Calculated properties

- reaction WOF(g) + e⁻ → WF⁻(g) + O(g): CCSD(T)//ωB97X-D3(BJ) (remark: not checked against measurements) 0 K thermochemical threshold energy 6.45 eV